Q: What does r2SCAN give for scandium incorporated on the zirconium sublattice in Zr$_{2}$ON$_{2}$ in C2/m, No. 12?
A: The defect luminescence FWHM at 300 K is 0.47 eV and the total Huang-Rhys (HR) factor of the defect centre is 9.1.